Calculated properties

formula & system & theory & remark & standard Gibbs energy change at 25 °C [kJ/mol] \\
\hline
aqueous conversion of [Cd(C2H8N2)(OH)(H2O)2]⁺ (distorted trigonal bipyramidal, singlet, ligand bound by 2 amine N) to [Cd(C2H8N2)(OH)(H2O)]⁺ (tetrahedral, singlet, ligand bound by 2 amine N) & balanced by liquid water; ligand, in any protonation state: ethylenediamine & LC-ωPBE-D3(BJ)/SMD//B3LYP-D4 with no outer waters & not checked against measurements & -6.9 \\
aqueous conversion of [La(HO2)2(OH)(H2O)3] (roughly dodecahedral, singlet, ligand bound by 2 O and 2 OH, protonated at coordinated O ×2) to [La(HO2)2(OH)(H2O)4] (dodecahedral, singlet, ligand bound by 2 O and 1 OH, protonated at O and coordinated O) & balanced by liquid water; ligand, in any protonation state: peroxide & r²SCAN-D4/SMD//B3LYP-D4 with no outer waters & not checked against measurements & 15.1 \\
aqueous conversion of [Zr(C9H6NO)(OH)3(H2O)] (distorted octahedral, singlet, ligand bound by 1 phenolic O and 1 ring N) to [Zr(C9H7NO)(OH)4(H2O)] (octahedral, singlet, ligand bound by 1 phenolic O, protonated at ring N) & balanced by liquid water; ligand, in any protonation state: 8-hydroxyquinolinate & LC-ωPBE-D3(BJ)/SMD//B3LYP-D4 with no outer waters & not checked against measurements & 32.0 \\
aqueous conversion of [Mn(C2H8N2)2(H2O)2]²⁺ (octahedral, sextet, ligand bound by 4 amine N) to [Mn(C2H8N2)2(H2O)]²⁺ (trigonal bipyramidal, sextet, ligand bound by 4 amine N) & balanced by liquid water; ligand, in any protonation state: ethylenediamine & ωB97M-V/SMD//B3LYP-D4 with no outer waters & not checked against measurements & 10.6 \\
the aqueous conversion of [Cu(NH3)5(H2O)]³⁺ (octahedral, triplet) to [Cu(NH3)5]³⁺ (square pyramidal, singlet) & balanced by liquid water & ωB97M-V/SMD//B3LYP-D4 with 12 explicit outer waters and a learned potential's vibrations & not checked against measurements; unsure by about 10 kJ/mol & 6.0 \\
aqueous conversion of [Fe(C3H2O4)(OH)(H2O)2]⁻ (trigonal bipyramidal, quintet, ligand bound by 2 carboxyl O) to [Fe(C3H2O4)(OH)(H2O)3]⁻ (trigonal bipyramidal, quintet, ligand bound by 1 carboxyl O) & balanced by liquid water; ligand, in any protonation state: malonate & LC-ωPBE-D3(BJ)/SMD//B3LYP-D4 with no outer waters & not checked against measurements & 34.2 \\
aqueous conversion of [Ca(C4H4O6)(OH)(H2O)5]⁻ (pentagonal bipyramidal, singlet, ligand bound by 1 carboxyl O, protonated at alcohol O ×2) to [Ca(C4H4O6)(OH)(H2O)4]⁻ (capped trigonal prismatic, singlet, ligand bound by 2 carboxyl O, protonated at alcohol O ×2) & balanced by liquid water; ligand, in any protonation state: L-tartrate & ωB97M-V/SMD//B3LYP-D4 with 12 explicit outer waters and a learned potential's vibrations & not checked against measurements; unsure by about 10 kJ/mol & 23.0 \\
aqueous conversion of [Cd(C6H5O7)(OH)(H2O)]²⁻ (roughly trigonal bipyramidal, singlet, ligand bound by 1 alcohol OH and 2 carboxyl O, protonated at coordinated alcohol O) to [Cd(C6H5O7)(OH)(H2O)2]²⁻ (trigonal bipyramidal, singlet, ligand bound by 1 alcohol OH and 1 carboxyl O, protonated at coordinated alcohol O) & balanced by liquid water; ligand, in any protonation state: citrate & r²SCAN-D4/SMD//B3LYP-D4 with no outer waters & not checked against measurements & 15.5 \\
the aqueous conversion of [Fe(C3H4N2)3(H2O)3]³⁺ (octahedral, sextet, ligand bound by 3 ring N, protonated at ring N ×3) to [Fe(C3H4N2)3(H2O)3]³⁺ (octahedral, doublet, ligand bound by 3 ring N, protonated at ring N ×3) & ligand, in any protonation state: imidazole & ωB97M-V/SMD//B3LYP-D4 with 12 explicit outer waters and a learned potential's vibrations & not checked against measurements; unsure by about 10 kJ/mol & 22.0 \\
aqueous conversion of [Zr(C4H4O4)(OH)2(H2O)2] (distorted octahedral, singlet, ligand bound by 2 carboxyl O) to [Zr(C4H5O4)(OH)3(H2O)2] (octahedral, singlet, ligand bound by 1 carboxyl O, protonated at carboxyl O) & balanced by liquid water; ligand, in any protonation state: succinate & ωB97M-V/SMD//B3LYP-D4 with no outer waters & not checked against measurements & 0.6 \\
aqueous conversion of [Sc(C5H7O2)(OH)(H2O)3]⁺ (octahedral, singlet, ligand bound by 2 carbonyl O) to [Sc(C5H7O2)(OH)(H2O)4]⁺ (pentagonal bipyramidal, singlet, ligand bound by 2 carbonyl O) & balanced by liquid water; ligand, in any protonation state: acetylacetonate & LC-ωPBE-D3(BJ)/SMD//B3LYP-D4 with no outer waters & not checked against measurements & 20.1 \\
the aqueous conversion of [Au(C3H3O4)(H2O)3]²⁺ (square planar, singlet, ligand bound by 1 carboxyl O, protonated at carboxyl O) to [Au(C3H4O4)(OH)(H2O)]²⁺ (square planar, singlet, ligand bound by 2 carboxyl O, protonated at carboxyl O ×2) & balanced by liquid water; ligand, in any protonation state: malonate & LC-ωPBE-D3(BJ)/SMD//B3LYP-D4 with no outer waters & not checked against measurements & 6.2 \\